Mo3VS4Te4 [Imm2], neutral Mo vacancy (4-fold site), 24-atom cell by LDA → D(E) averaged from about 0.4 eV below to about 0.4 eV above EF 0.410 states/eV per atom
monoclinic YbFeGe [C2/m, no. 12], (010) surface, film thickness 8.2 Å by PBEsol → spin polarization near the Fermi level -35.04 %, maximum local spin moment 1.787 μ_B
Zr3TiPd12 [P-3m1] by r2SCAN → atomic volume 15.7 Å³ per atom
hexagonal ScNb₂B₆ [P6/mmm, no. 191], (101̄0) surface, film thickness 18.6 Å by r2SCAN → workfunction 4.92 eV
Sn3GeO8 [C222] by HSE06 → calculated widest gap in the density of states around EF 3.261 eV, calculated highest occupied to lowest unoccupied eigenvalue gap 3.261 eV
tetragonal CaRhBi₂ [P4/nmm, no. 129], Mg-on-Bi substitution (Mg(Bi)) (8-fold site), site fraction 1/16 by PBEsol → D(E) averaged from about 0.4 eV below to about 0.4 eV above EF 0.576 states/eV per atom
tetragonal La₅Zn₃ [P4/mmm, no. 123], Ga-on-Zn substitution (Ga(Zn)) (site 1 of 2), site fraction 1/12 by HSE06 → D(E) averaged from about 0.4 eV below to about 0.4 eV above EF 0.815 states/eV per atom
monoclinic Sr₂Rh₂Ga₃ [C2/m, no. 12], Pd-on-Rh substitution (Pd(Rh)), site fraction 1/8 by r2SCAN (remark: doubtful: the cells may differ in a second way, such as a distortion that only some of them made, so their differences needn't come from the stated change) → cell parameter a 11.15 Å, lattice constant b 3.976 Å, lattice parameter c 7.695 Å
monoclinic Mg₃PdZn [C2/m, no. 12], (110) surface, film thickness 8.7 Å by HSEsol → calculated electronic band gap 0.00 eV
rhombohedral SrPbSe₂ [R3̄m, no. 166], (112̄0) surface, film thickness 8.7 Å by LDA → calculated direct band gap 1.911 eV
rhombohedral SrMg₂Zn₂Ge₂ [R3̄m, no. 166], Au-on-Zn substitution (Au(Zn)), site fraction 1/8 by PBEsol (remark: doubtful) → D(E) averaged from about 0.4 eV below to about 0.4 eV above EF 0.250 states/eV per atom
monoclinic Na₅GaGe₂ [P2₁/m, no. 11], (001) surface, film thickness 8.1 Å by r2SCAN → calculated direct band gap 0.570 eV